First-principles data

At the SevenNet-l3i5 (machine-learned potential) level, NbTi₂Sr₃O₉ in P4/mmm, no. 123 shows an energy of formation of -3.02 eV per atom.
According to DFT (PBEsol), ScAlO3 in R3 (-1.5% biaxial strain in the (0001) plane, other dimensions held) (remark: doubtful) has a hole mass (harmonic mean over directions) of 3.361 m_e.
According to DFT-LDA, Bi₂NbO₆ in Pbca, no. 61 (remark: doubtful: it includes the strain energy of another functional's geometry) has an energy of formation of -2.00 eV per atom.
According to MACE-MPA-0 (machine-learned potential), ordered Mg₀.₄Zn₀.₆O in Cm, no. 8 ((001) plane strained biaxially by -1.2%) has a volume of 12.2 Å³ per atom.